Computed values

Al_Hf–V_O pair at the 180° domain wall lying in the (010) plane of the polar o-phase (Pca2₁) of HfO2, for a complex in the +1 charge state at (0, 0, 0) and (0.25, -0.25, 0.25) of the nonpolar parent cell, one per 53 Å² of wall, 3-fold oxygen site, tetragonal distortion unreversed, polar layers in registry
functional: r²SCAN+rVV10
remark: not checked against measurements; the defect partly reverses its neighbours; uncorrected for its images' field, which can attract the wall
size of its energy difference between the two domains: 0.695 eV

vacancy on the O sublattice at the 180° ferroelectric domain wall on (010) in polar orthorhombic (Pca2₁) Hf0.5Zr0.5O2, tetragonal pattern preserved, polar layers aligned, layered cation ordering along c, charge state +2, defect at (0.25, 0.75, 0.25) in the nonpolar parent cell, 3-fold coordinated O site, one defect per 53 Å² of wall area
functional: HSE06 on r²SCAN+rVV10 geometries
remark: not checked against measurements; uncorrected for its images' field, which can attract the wall
size of its energy difference between the two domains: 0.001 eV

La_Hf–V_O pair at the 180° domain wall lying in the (100) plane of the polar o-phase (Pca2₁) of HfO2, with the tetragonal pattern reversed and the polar layers in register, charge +1, defect at (0, 0, 0) and (0.25, -0.25, 0.25) of the non-polar parent's cell, 3-fold O site, one defect per 51 Å² of wall
functional: LDA on r²SCAN+rVV10 geometries
remark: not checked against measurements; the defect's form is only metastable; uncorrected for its images' field, which can attract the wall
size of its energy difference between the two domains: 0.014 eV

Si in place of Hf at the 180° domain wall on (110) in polar orthorhombic (Pca21) HfO2, with the tetragonal pattern reversed and the polar layers in register, charge 0, defect at (0, 0, 0) of the non-polar parent's cell, one defect per 73 Å² of wall
functional: HSE06 on r²SCAN+rVV10 geometries
remark: not checked against measurements
size of its energy difference between the two domains: 0.002 eV

O vacancy paired with La replacing Hf at a head-to-tail 90° domain wall parallel to (011) in the ferroelectric o-phase (Pca21) of Hf0.5Zr0.5O2, a twin that exchanges b and c, by the operation (a,c,b), cations ordered in planes that alternate along a, charge +1, defect at (0, 0, 0) and (0.25, -0.25, -0.25) of the non-polar parent's cell, 3-fold O site, one defect per 75 Å² of wall
functional: r²SCAN+rVV10
remark: not checked against measurements; the periodic cell distorts the wall's potential step; uncorrected for its images' field, which can attract the wall
size of its energy difference between the two domains: 0.000 eV

Y_Zr–V_O pair at the 180° domain wall lying in the (010) plane of the polar o-phase (Pca2₁) of ZrO2, for a complex in the +1 charge state at (0, 0, 0) and (-0.25, -0.25, 0.25) of the nonpolar parent cell, one per 54 Å² of wall, 3-fold oxygen site, tetragonal distortion unreversed, polar layers in registry
functional: LDA on r²SCAN+rVV10 geometries
remark: not checked against measurements; uncorrected for its images' field, which can attract the wall
size of its energy difference between the two domains: 0.014 eV

Gd substituting for Hf at a (011)-oriented head-to-tail 90° domain wall in ferroelectric orthorhombic HfO2 (Pca21), one defect of charge -1 per 74 Å² of twin boundary, at (0.5, 0.5, 0) in the nonpolar parent cell, b and c swapped across the boundary by (a,c,b)
functional: HSE06 on r²SCAN+rVV10 geometries
remark: not checked against measurements; the two domains differ here, though by symmetry they shouldn't; the periodic cell distorts the wall's potential step; uncorrected for its images' field, which can attract the wall
size of its energy difference between the two domains: 0.035 eV

Sc dopant on the Zr site at the 180° (010) domain wall in orthorhombic Pca2_1 ZrO2, unflipped tetragonal distortion, zero polar-layer shift across the wall, q = -1, defect at x = 0, y = 0, z = 0 of the nonpolar parent cell, areal density 1/(54 Å²) on the wall
functional: LDA on r²SCAN+rVV10 geometries
remark: not checked against measurements; uncorrected for its images' field, which can attract the wall
size of its energy difference between the two domains: 0.000 eV

vacancy on the O sublattice at the 180° ferroelectric domain wall on (100) in polar orthorhombic (Pca2₁) HfO2, tetragonal order parameter of equal sign on both sides, polar layers in registry, charge q = 0, defect at (0.25, 0.75, 0.25) referred to the nonpolar parent cell, O site (CN 3), 51 Å² of wall per defect
functional: r²SCAN on r²SCAN+rVV10 geometries
remark: not checked against measurements
size of its energy difference between the two domains: 0.001 eV

Y dopant on the Hf site at the 180° (010) domain wall in orthorhombic Pca2_1 HfO2, with the tetragonal pattern kept and the polar layers in register, at -1% biaxial strain across the polar axis, charge -1, defect at (0, 0, 0) of the non-polar parent's cell, one defect per 53 Å² of wall
functional: PBEsol on r²SCAN+rVV10 geometries
remark: not checked against measurements; uncorrected for its images' field, which can attract the wall
size of its energy difference between the two domains: 0.000 eV

Y dopant on the Hf site at the 180° (100) domain wall in orthorhombic Pca2_1 Hf0.5Zr0.5O2, no reversal of the tetragonal pattern, no shift between polar layers, [001]-ordered alternating cation planes, defect charge -1 e, site (0, 0, 0) in the nonpolar parent cell, areal defect density on the wall 1/(51 Å²)
functional: PBEsol on r²SCAN+rVV10 geometries
remark: not checked against measurements; the two domains differ here, though by symmetry they shouldn't; uncorrected for its images' field, which can attract the wall
size of its energy difference between the two domains: 0.028 eV

Al in place of Hf at the 180° domain wall on (100) in polar orthorhombic (Pca21) Hf0.5Zr0.5O2, with the tetragonal pattern reversed and the polar layers in register, cations ordered in planes that alternate along c, charge -1, defect at (0, 0, 0) of the non-polar parent's cell, one defect per 51 Å² of wall
functional: PBEsol on r²SCAN+rVV10 geometries
remark: not checked against measurements; uncorrected for its images' field, which can attract the wall
size of its energy difference between the two domains: 0.001 eV

Gd dopant on the Hf site at the 180° (010) domain wall in orthorhombic Pca2_1 Hf0.5Zr0.5O2, no reversal of the tetragonal pattern, no shift between polar layers, [001]-ordered alternating cation planes, defect charge -1 e, site (0, 0, 0) in the nonpolar parent cell, areal defect density on the wall 1/(53 Å²)
functional: HSE06 on r²SCAN+rVV10 geometries
remark: not checked against measurements; uncorrected for its images' field, which can attract the wall
size of its energy difference between the two domains: 0.001 eV

N in place of O at the 180° domain wall on (010) in polar orthorhombic (Pca21) Hf0.5Zr0.5O2, with the tetragonal pattern kept and the polar layers in register, cations ordered in planes that alternate along c, charge -1, defect at (0.25, 0.75, 0.25) of the non-polar parent's cell, 3-fold O site, one defect per 53 Å² of wall
functional: PBEsol on r²SCAN+rVV10 geometries
remark: not checked against measurements; uncorrected for its images' field, which can attract the wall
size of its energy difference between the two domains: 0.024 eV

La in place of Zr paired with a vacancy of O at the 180° domain wall on (010) in polar orthorhombic (Pca21) ZrO2, with the tetragonal pattern reversed and the polar layers in register, which is locally Pbca, charge +1, defect at (0, 0, 0) and (-0.25, -0.25, 0.25) of the non-polar parent's cell, 3-fold O site, one defect per 54 Å² of wall
functional: HSE06 on r²SCAN+rVV10 geometries
remark: not checked against measurements; uncorrected for its images' field, which can attract the wall; the defect changes its form as the wall passes
size of its energy difference between the two domains: 0.002 eV

N in place of O at the head-to-tail 90° domain wall on (011) in polar orthorhombic (Pca21) HfO2, a twin that exchanges b and c, by the operation (a,c,b), charge -1, defect at (0.25, 0.75, 0.75) of the non-polar parent's cell, 3-fold O site, one defect per 74 Å² of wall
functional: HSE06 on r²SCAN+rVV10 geometries
remark: not checked against measurements; the periodic cell distorts the wall's potential step; uncorrected for its images' field, which can attract the wall
size of its energy difference between the two domains: 0.000 eV